First-principles data

Task: estimate the r2SCAN result for cubic Ge3N4 [#220].
Answer: lowest zone-centre optic mode frequency (negative when imaginary) 152.9 1/cm, mean κ_lat (T = 300 K) 80.61 W/m-K and mean phonon thermal conductivity κph at room temperature, excluding phonon-isotope scattering 93.52 W/m-K